Simulation summary

compound	system	functional	remark	a_iso(⁹¹Zr) [MHz]
baddeleyite (O2Zr)	arsenic at the oxygen position, charge +2, spin 1/2, on the O site with 3 Zr at a mean 2.09 Å, about C1 symmetry, nucleus: Zr with 6 O at 2.05 to 2.21 Å and 1 As at 2.58 Å, 2.58 Å from the atom with the most spin	r²SCAN on HSE06 geometries	this charge is never the stable one; the isotropic part is numerically unsure by about 3 MHz; the isotropic part lacks core polarization; in a test radical the isotropic part was over 25% off the all-electron value	-6.60